Simulation summary

Q: What does DFT-HSE06 give for a (100)-oriented surface of RbKMgH<sub>4</sub> (space group I4mm) (6.1 Å slab)?
A: The surface energy is 0.34 J/m2.